Q: What does r²SCAN-D4//ωB97X-D3(BJ) give for the gas-phase dissociative ionization e⁻ + RhCp(C2Me2) → RhCp⁺ + MeC≡CMe + 2 e⁻ (C2Me2: 2-butyne) (remark: not checked against measurements)?
A: The thermochemical threshold at 0 K is 9.37 eV.

Task: estimate the PBE0-D3(BJ)//ωB97X-D3(BJ) result for the Co(CO)(NO)⁺ + CO + 2e⁻ channel in electron ionization of gas-phase Co(CO)₂(NO) (remark: not checked against measurements).
Answer: thermochemical threshold at 0 K 8.89 eV